Simulation summary

[r2SCAN] La3SbBiAs in C2/c, No. 15, at a pressure of 1.5 GPa: unit cell dimension a = 7.890 Å, lattice parameter b = 13.62 Å, c = 7.839 Å, D_calc = 6.871 g/cm³, mean distance to the closest neighbouring atom = 3.153 Å, shortest Bi nearest-neighbour distance = 3.226 Å
[r2SCAN] CdHg2In3Sb3S3 in Cm, No. 8: unit cell dimension a = 7.735 Å, lattice parameter b = 13.42 Å, c = 7.579 Å, D_calc = 5.920 g/cm³, mean distance to the closest neighbouring atom = 2.613 Å, angle β between the conventional lattice vectors a and c = 109.8 °
[r2SCAN] Si3C in R3m, No. 160, at a pressure of 2.5 GPa (remark: doubtful: the k-mesh, or the interpolation on it, may be too coarse): unit cell dimension a = 3.372 Å, c = 17.54 Å, D_calc = 2.777 g/cm³, relative volume variation = -2.170 %
[r2SCAN] GaN: unit cell dimension a = 3.183 Å, c = 5.184 Å, D_calc = 6.114 g/cm³, mean distance to the closest neighbouring atom = 1.946 Å, average distance from N to its 4 nearest neighbors = 1.947 Å [observed: a = 3.189, c = 5.186 Å (hexagonal), density 6.15 g/cm³ (wurtzite, 300 K)]